According to MACE-MPA-0 (machine-learned potential), MgMn4S3Se2 (R3m) (on the lattice of MgCd4S3Se2) has a G_VRH of 17.46 GPa, an E_Hill of 45.00 GPa, a C11 of 61.87 GPa, a C12 of 23.92 GPa, a C13 of 20.00 GPa and a C33 of 67.84 GPa.
At the MACE-MPA-0 (machine-learned potential) level, HfCrIr6 (P4/mmm) shows a G_VRH of 178.2 GPa, an E_Hill of 447.9 GPa, a C11 of 493.2 GPa, a C12 of 216.1 GPa, a C13 of 213.4 GPa and a C33 of 485.5 GPa.
According to MACE-MPA-0 (machine-learned potential), FeCdGe2As4 (I-4) has a G_VRH of 16.22 GPa, an E_Hill of 44.10 GPa, a C11 of 62.51 GPa, a C12 of 49.24 GPa, a C13 of 44.09 GPa and a C33 of 69.08 GPa.
According to MACE-MPA-0 (machine-learned potential), Mn6ZnGeN2 (P4/mmm) has a G_VRH of 69.43 GPa, an E_Hill of 175.9 GPa, a C11 of 221.5 GPa, a C12 of 70.81 GPa, a C13 of 77.36 GPa and a C33 of 236.6 GPa.
According to r2SCAN meta-GGA, Sr2ZrSnO6 (C2/m) (cell parameters taken from Sr2ZrTiO6) has a G_VRH of 75.68 GPa, an E_Hill of 202.0 GPa, a ν_VRH of 0.334, an aggregate compressional wave velocity VP of 7.011 km s⁻¹ and a transverse sound velocity vt of the polycrystalline aggregate of 3.497 km s⁻¹.
At the MACE-MPA-0 (machine-learned potential) level, Zr2CoPtCu2In2 (P-4m2) shows a G_VRH of 43.45 GPa, an E_Hill of 117.4 GPa, a C11 of 206.2 GPa, a C12 of 64.50 GPa, a C13 of 120.3 GPa and a C33 of 161.9 GPa.
At the BEEF-vdW level, CaZn2Bi2 (P-3m1) (remark: doubtful: the cell is unstable against strain in DFT) shows a G_VRH of 8.93 GPa, an E_Hill of 24.58 GPa, a C11 of 60.16 GPa, a C12 of 23.25 GPa, a C13 of 19.62 GPa and a C33 of 52.91 GPa.
At the PET-OMat-S (machine-learned potential) level, Sc3IrCuNiAl3 (P-62m) shows a G_VRH of 24.12 GPa, an E_Hill of 67.22 GPa, a C11 of 128.6 GPa, a C12 of 82.32 GPa, a C13 of 101.0 GPa and a C33 of 120.4 GPa.
According to SevenNet-0 (machine-learned potential), Ba2Y2O5 (P4/mmm) has a G_VRH of 24.82 GPa, an E_Hill of 68.44 GPa, a C11 of 140.4 GPa, a C12 of 134.4 GPa, a C13 of 56.36 GPa and a C33 of 112.6 GPa.
At the SevenNet-l3i5 (machine-learned potential) level, Fe4CoRh (F-43m) shows a G_VRH of 83.42 GPa, an E_Hill of 230.2 GPa, a C11 of 400.9 GPa, a C12 of 277.6 GPa, a C44 of 102.2 GPa and a ν_VRH of 0.380.
At the PET-OMat-S (machine-learned potential) level, In6AlN7 (I4/mmm) shows a G_VRH of 95.10 GPa, an E_Hill of 237.9 GPa, a C11 of 314.3 GPa, a C12 of 52.09 GPa, a C13 of 116.0 GPa and a C33 of 235.6 GPa.
At the MACE-MPA-0 (machine-learned potential) level, MgNi2O3 (C2/c) (remark: not the ground state) shows a G_VRH of 97.80 GPa, an E_Hill of 244.3 GPa, a max. Γ phonon freq. (computed cell) of 473.0 cm^-1, a relative energy E_rel (reference: Immm ordering) of -6.909 meV per atom, a ν_VRH of 0.249 and an aggregate compressional wave velocity VP of 7.329 km s⁻¹.
According to PET-OMat-S (machine-learned potential), NiMo2Si2 (C2/m) has a G_VRH of 73.04 GPa, an E_Hill of 196.7 GPa, a ν_VRH of 0.347, an aggregate compressional wave velocity VP of 6.412 km s⁻¹, a transverse sound velocity vt of the polycrystalline aggregate of 3.106 km s⁻¹ and a θD from the mean sound velocity of 436.9 K.
According to vdW-DF-cx, Li2NiIn (F-43m) (cell parameters taken from Li2PtIn) (remark: doubtful: differences from other cells or methods may come from unequal k-meshes, smearings or other settings) has a G_VRH of 24.34 GPa, an E_Hill of 61.51 GPa, a C11 of 57.85 GPa, a C12 of 36.04 GPa and a C44 of 41.33 GPa.
According to MACE-MPA-0 (machine-learned potential), NiRhF6 (P-31c) has a G_VRH of 34.63 GPa, an E_Hill of 81.11 GPa, a C11 of 78.01 GPa, a C12 of 16.93 GPa, a C13 of 23.67 GPa and a C33 of 86.66 GPa.
According to PET-OMat-S (machine-learned potential), Cu2NiAl3 (P4/mmm) has a G_VRH of 41.60 GPa, an E_Hill of 113.0 GPa, a C11 of 148.5 GPa, a C12 of 125.0 GPa, a C13 of 122.9 GPa and a C33 of 152.4 GPa.
According to PET-OMat-S (machine-learned potential), AlTaNb2W4 (C2/m) has a G_VRH of 81.88 GPa, an E_Hill of 218.9 GPa, a ν_VRH of 0.337, an aggregate compressional wave velocity VP of 4.879 km s⁻¹, a transverse sound velocity vt of the polycrystalline aggregate of 2.422 km s⁻¹ and a θD from the mean sound velocity of 316.0 K.
According to PET-OMAD-S (machine-learned potential), Ti5C3P2 (R-3m) has a G_VRH of 128.5 GPa, an E_Hill of 316.2 GPa, a C11 of 315.5 GPa, a C12 of 113.1 GPa, a C13 of 138.5 GPa and a C33 of 355.4 GPa.
According to MACE-MPA-0 (machine-learned potential), Y6Ga2O (Fm-3m) has a G_VRH of 31.43 GPa, an E_Hill of 80.91 GPa, a C11 of 99.34 GPa, a C12 of 45.36 GPa, a C44 of 34.80 GPa and a ν_VRH of 0.287.
According to EAM (force field), Fe3Pd2Pt4Ni3 (P2/m) has a G_VRH of 54.21 GPa, an E_Hill of 149.2 GPa, a ν_VRH of 0.377, an aggregate compressional wave velocity VP of 4.357 km s⁻¹, a transverse sound velocity vt of the polycrystalline aggregate of 1.938 km s⁻¹ and a θD from the mean sound velocity of 278.2 K.
At the PET-OMat-S (machine-learned potential) level, SrMgZnSi2 (P42/mmc) shows a G_VRH of 35.69 GPa, an E_Hill of 87.16 GPa, a C11 of 97.74 GPa, a C12 of 21.85 GPa, a C13 of 29.90 GPa and a C33 of 112.0 GPa.
At the MACE-MPA-0 (machine-learned potential) level, Ba3CaRu2S9 (P-3m1) shows a G_VRH of 14.22 GPa, an E_Hill of 39.59 GPa, a C11 of 81.16 GPa, a C12 of 48.73 GPa, a C13 of 52.53 GPa and a C33 of 78.25 GPa.
At the PET-OMat-S (machine-learned potential) level, MgMn2Hg2Te5 (Cm) shows a G_VRH of 11.92 GPa, an E_Hill of 32.17 GPa, a ν_VRH of 0.349, an aggregate compressional wave velocity VP of 3.005 km s⁻¹, a transverse sound velocity vt of the polycrystalline aggregate of 1.446 km s⁻¹ and a θD from the mean sound velocity of 149.2 K.
According to MACE-MPA-0 (machine-learned potential), Mg3Hg3S4Te2 (P3m1) has a G_VRH of 13.28 GPa, an E_Hill of 36.16 GPa, a C11 of 63.17 GPa, a C12 of 35.94 GPa, a C13 of 32.85 GPa and a C33 of 60.82 GPa.
At the DFT (PBEsol) level, Ag2ZnSiSeTe3 (Cm) shows a G_VRH of 16.68 GPa, an E_Hill of 45.20 GPa, a ν_VRH of 0.355, an aggregate compressional wave velocity VP of 3.576 km s⁻¹, a transverse sound velocity vt of the polycrystalline aggregate of 1.697 km s⁻¹ and a θD from the mean sound velocity of 188.0 K.
According to SevenNet-l3i5 (machine-learned potential), FeIr2Rh (I-4m2) has a G_VRH of 102.4 GPa, an E_Hill of 272.0 GPa, a C11 of 340.6 GPa, a C12 of 264.2 GPa, a C13 of 204.0 GPa and a C33 of 348.2 GPa.
According to PET-OMat-S (machine-learned potential), Y4Ir3Au (P4/mmm) has a G_VRH of 36.84 GPa, an E_Hill of 99.70 GPa, a C11 of 141.7 GPa, a C12 of 111.0 GPa, a C13 of 85.34 GPa and a C33 of 170.4 GPa.
According to r²SCAN+D3(BJ), C3H3FN2O3 (P2_1/m) has a G_VRH of 3.91 GPa, an E_Hill of 10.42 GPa and a ν_VRH of 0.334.
According to SevenNet-0 (machine-learned potential), CsLi2Cl3 (P-4m2) has a G_VRH of 9.70 GPa, an E_Hill of 25.26 GPa, a C11 of 37.49 GPa, a C12 of 9.86 GPa, a C13 of 17.43 GPa and a C33 of 27.41 GPa.
According to PET-OMat-S (machine-learned potential), cadmium aluminum oxide (CdAl2O4) (Imma) has a G_VRH of 78.90 GPa, an E_Hill of 205.6 GPa, a ν_VRH of 0.303, an aggregate compressional wave velocity VP of 7.472 km s⁻¹, a transverse sound velocity vt of the polycrystalline aggregate of 3.970 km s⁻¹ and a θD from the mean sound velocity of 595.4 K.
According to PET-OMat-S (machine-learned potential), CrFe5Pd2 (I4/mmm) has a G_VRH of 47.92 GPa, an E_Hill of 128.6 GPa, a C11 of 160.6 GPa, a C12 of 130.6 GPa, a C13 of 113.2 GPa and a C33 of 178.8 GPa.
At the MEAM (force field) level, Mn2CoFe3 (Cmmm) shows a G_VRH of 42.77 GPa, an E_Hill of 118.6 GPa, a ν_VRH of 0.386, an aggregate compressional wave velocity VP of 5.407 km s⁻¹, a transverse sound velocity vt of the polycrystalline aggregate of 2.328 km s⁻¹ and a θD from the mean sound velocity of 344.0 K.